Computed values

According to r2SCAN+rVV10, tetragonal Cs2 Cu2 Se4 Ti1 (No. 132) has a nearest neighbours (Ti–Se) of 2.40 Å, a nearest neighbours (Cu–Se) of 2.46 Å and a nearest neighbours (Cs–Se) of 3.66 Å.

At the r2SCAN meta-GGA level, orthorhombic As1 Mn1 Rh1 (No. 62) shows a nearest neighbours (Rh–As) of 2.41 Å and a nearest neighbours (Mn–As) of 2.62 Å.

At the r2SCAN+rVV10 level, monoclinic B1 Cl5 Y4 (No. 12) shows a nearest neighbours (Y–B) of 2.47 Å and a nearest neighbours (Y–Cl) of 2.72 Å.

At the r2SCAN meta-GGA level, Sr2Cu7 (R-3m) shows a nearest neighbours (Cu–Cu) of 2.48 Å and a nearest neighbours (Sr–Cu) of 3.07 Å.

At the r2SCAN meta-GGA level, Ni4PdAl5 (P4/mmm) shows a nearest neighbours (Ni–Al) of 2.48 Å and a nearest neighbours (Pd–Al) of 2.64 Å.

According to r2SCAN+U, triclinic Ag1 Cu1 F6 Ni1 (No. 2) has a nearest neighbours (Cu–F) of 1.87 Å, a nearest neighbours (Ni–F) of 1.99 Å and a nearest neighbours (Ag–F) of 2.11 Å.

At the r2SCAN meta-GGA level, tetragonal Nb2 Pt1 Ta3 (No. 123) shows a nearest neighbours (Ta–Nb) of 2.82 Å and a nearest neighbours (Ta–Pt) of 2.82 Å.

According to r2SCAN+rVV10, orthorhombic Li1 O1 S1 Sb1 (No. 29) has a nearest neighbours (Sb–O) of 1.92 Å, a nearest neighbours (Li–O) of 1.93 Å and a nearest neighbours (Sb–S) of 2.49 Å.

At the r2SCAN meta-GGA level, NiHf4S8 (C2/m) shows a nearest neighbours (Ni–S) of 2.47 Å and a nearest neighbours (Hf–S) of 2.50 Å.

According to r2SCAN+U+rVV10, Co(O2)F4 (P-1) has a nearest neighbours (O–O) of 1.16 Å and a nearest neighbours (Co–F) of 1.76 Å.

According to r2SCAN+rVV10, rhombohedral Ga1 La1 Po2 (No. 166) has a nearest neighbours (Ga–Po) of 3.29 Å and a nearest neighbours (La–Po) of 3.31 Å.

According to r2SCAN meta-GGA, cubic Co1 Pd1 Sc1 Zn1 (No. 216) has a nearest neighbours (Co–Zn) of 2.68 Å, a nearest neighbours (Sc–Co) of 2.68 Å and a nearest neighbours (Sc–Pd) of 2.68 Å.